Calculated properties

We ran revTPSS on ordered Hf0.5Zr0.5Zn in Fm-3m, No. 225 and found that its electronic DOS in a window of about ±0.2 eV centered on the Fermi energy is 0.239 states/eV per atom and its mean Fermi velocity ⟨vF⟩ is 4.038 10⁵ m/s. When wurtzite-stannite CdCu2SiS4 (under 2.5 GPa pressure) is calculated with DFT (PBEsol) (remark: doubtful), the static dielectric constant κ is 9.9. When Nb2TaMo in C2/m is calculated with hybrid DFT (HSE06) (remark: without LO-TO splitting), the highest-frequency Γ mode without LO–TO splitting is 217 cm^-1. We ran DFT (LDA) on WSeTe in Pm, No. 6 and found that its computed minimum direct band gap is 1.220 eV. We ran DFT (PBEsol) on Ge3SeTe2 in P3m1, No. 156 ((0001) plane strained biaxially by +2.4%, remaining dimensions unchanged) and found that its lowest zone-center optical phonon frequency (negative if imaginary) is 49.47 cm^-1. When In3AuCo in P3m1, No. 156 (under 6 GPa pressure) is calculated with DFT (r2SCAN), the c-axis resistivity scaling figure of merit (ρ0λ) is 31.10 10⁻¹⁶ Ω m². We ran DFT (r2SCAN) on AgCaSrAs in F-43m, No. 216 (cell parameters taken from SrCaAgSb) and found that its computed Eg is 0.22 eV. When Al6HfY in P-6m2, No. 187 is calculated with hybrid DFT (HSE06), the electronic DOS in a window of about ±0.2 eV centered on the Fermi energy is 0.219 states/eV per atom. When ordered Cd0.5Mg0.5S0.25Se0.75 in P3m1, No. 156 is calculated with DFT (LDA) (remark: without LO-TO splitting), the highest-frequency Γ mode without LO–TO splitting is 359 cm^-1. We ran r2SCAN+D3(BJ) on CdPb2I6 in P-31m, No. 162 ((0001) plane strained biaxially by -2.25%, remaining dimensions unchanged) (remark: without LO-TO splitting) and found that its highest-frequency Γ mode without LO–TO splitting is 127 cm^-1. When LiMg5 in P-62m, No. 189 is calculated with DFT (r2SCAN), the E_f is -0.02 eV/atom. When BiCd4 in P-3m1, No. 164 is calculated with DFT (r2SCAN), the lowest zone-center optical phonon frequency (negative if imaginary) is 11.10 cm^-1.